DFT results

With PBEsol, we obtain for HfZrMo4N6 in P3m1 a theoretical E_gap of 0.00 eV.